First-principles data

| Formula | Space group | Case | Functional | Remark | Surface energy per unit area [J/m^2] |
|---|---|---|---|---|---|
| Sc5BiSe4 | No. 71 | (001) slab, 9.7-Å-thick slab | DFT-r2SCAN | - | 0.91 |
| CsCrTe2 | No. 166 | (11-20) slab, 4.1-Å-thick slab | r2SCAN+rVV10 | doubtful: it includes the strain energy of another functional's geometry | 0.33 |
| LaIrGa3 | No. 107 | (100) slab, 4.3-Å-thick slab | DFT-r2SCAN | - | 1.21 |
| RuRh2 | No. 164 | (11-20) slab, 4.0-Å-thick slab | DFT-r2SCAN | - | 2.70 |
| KTe | No. 194 | (11-20) slab, 5.6-Å-thick slab | DFT (LDA) | doubtful: it includes the strain energy of another functional's geometry | 0.29 |
| Mg4Au3As | No. 166 | (10-10) slab, 4.0-Å-thick slab | DFT-PBEsol | - | 0.92 |
| TaMn2Si | No. 225 | (110) slab, 6.2-Å-thick slab | SevenNet-0 (machine-learned potential) | - | 2.32 |
| Nb4Mo | No. 87 | (110) slab, 15.4-Å-thick slab | mBEEF | doubtful: it includes the strain energy of another functional's geometry | 2.40 |
| ZrInSn | No. 63 | (001) slab, 10.4-Å-thick slab | DFT-PBEsol | - | 1.27 |
| Ti2WRu | No. 123 | (110) slab, 6.5-Å-thick slab | DFT-PBEsol | - | 2.91 |
| Ca4ZrPd5 | No. 123 | (101) slab, 10.1-Å-thick slab | PET-MAD-S 1.6 (machine-learned potential) | - | 1.32 |
| Sc3RuCo2Sn3 | No. 189 | (10-10) slab, 19.2-Å-thick slab | DFT-PBEsol | - | 1.65 |
| LaAg3Al | No. 107 | (100) slab, 8.6-Å-thick slab | DFT-HSE06 | doubtful: it includes the strain energy of another functional's geometry | 0.90 |
| TaCo4Al3 | No. 139 | (100) slab, 8.2-Å-thick slab | EAM (force field) | - | 1.37 |
| TiMo | Pmmn | (010) surface, 11.0 Å film | DFT-r2SCAN | - | 2.71 |
| Ba2AuCu | No. 160 | (11-20) slab, 11.4-Å-thick slab | DFT-PBEsol | - | 0.58 |
| Ti3Pt2PdZn2Al | Amm2 | (010) surface, 19.3 Å film | HISS | doubtful: it includes the strain energy of another functional's geometry | 2.33 |
| Ni5Ge | Cmmm | (100) surface, 3.5 Å film | DFT-PBEsol | - | 2.32 |
| PdFeOTe | No. 129 | (100) slab, 7.7-Å-thick slab | DFT-HSE06 | doubtful: it includes the strain energy of another functional's geometry | 0.64 |
| Y3PdZn2 | No. 123 | (110) slab, 5.0-Å-thick slab | DFT-HSE06 | doubtful: it includes the strain energy of another functional's geometry | 1.15 |
| NbFeGe | Pnma | (100) surface, 12.5 Å film | vdW-DF | doubtful: it includes the strain energy of another functional's geometry | 2.30 |
| ordered Sc0.8Ga0.2N | No. 71 | (010) slab, 6.7-Å-thick slab | DFT-r2SCAN | - | 1.24 |
| AgSnMnTe3 | No. 11 | (100) slab, 15.1-Å-thick slab | HISS | doubtful: it includes the strain energy of another functional's geometry | 0.15 |
| TiNi2Cu | No. 123 | (110) slab, 4.3-Å-thick slab | DFT-r2SCAN | - | 1.82 |